At the LAK level, an isolated sheet of MoWS4 (molybdenum tungsten sulfide) (uniaxially strained in-plane by +4.5%, normal to a shortest lattice vector) shows an electron band mass of 0.36 m0.

According to PBE+D3(BJ), CuInBr4 [P2/m] has a calculated direct band gap of 0.364 eV.

At the PBE level, MnFe2CoNi8 intermetallic [Pmm2] (+1.2% uniaxial deformation along [010]) shows a DOS near EF (about ±0.4 eV) of 0.843 states/eV per atom, a spin polarisation of the electronic states near the Fermi level of -37.76 %, a largest local spin magnetic moment μ_spin of 3.292 μ_B, a strain energy of 0.850 meV/atom and a longitudinal stress in uniaxial tension (+) or compression (−) of 2.127 GPa.

According to PBEsol, NiCoPt2 intermetallic [Cmmm] has a volume per atom of 12.9 Å³ per atom.

At the PBEsol level, merenskyite (PdTe2) (+3.6% biaxial strain parallel to (0001), zero out-of-plane strain) shows a lowest ω_opt(Γ) (< 0 if imaginary) of 71.69 1/cm.

According to SevenNet-l3i5 (machine-learned potential), Ta2NbSi6 [C222] (+1% biaxial strain in the (001) plane) has a strain energy of 2.635 meV/atom and an average in-plane normal stress (+ tensile, − compressive) of 2.806 GPa.

At the rSCAN level, BSbO4 [I-4] (remark: doubtful) shows a directional harmonic mean hole mass ⟨1/mh*⟩⁻¹ of 2.906 m0.

At the r2SCAN level, an isolated sheet of SnBiSbTe4 (remark: doubtful) shows a conduction band minimum below the vacuum level of 4.30 eV.